With PET-MAD-S 1.6 (machine-learned potential), we obtain for Sc2InAlN4 [R3m] (+1.5% biaxial strain in the (0001) plane) a strain-induced change in total energy of 7.514 meV atom⁻¹ and a mean in-plane normal stress in the tension-positive convention of 7.243 GPa.
Calculations on Ge2HfO8Si [No. 6] (+1.6% biaxial strain in the (001) plane) with r2SCANh (remark: doubtful: it includes the strain energy of another functional's geometry) yield a strain-induced change in total energy of 10.40 meV atom⁻¹.